Simulation summary

Compound & Symmetry & System & Method & Remark & Formation enthalpy [eV/atom] \\
\hline
monoclinic Al2TaNbO8 & Cm, #8 & - & r²SCAN & - & -3.20 \\
monoclinic Sn2Si5C6Ge & Cm, #8 & - & mBEEF & doubtful: it includes the strain energy of another functional's geometry & 0.23 \\
Li2PdI6 & P-31m & sheet, 1 layer & mBEEF & doubtful: it includes the strain energy of another functional's geometry & -0.79 \\
orthorhombic HfVZrCrN4 & Pmm2, #25 & - & HSE & - & -1.42 \\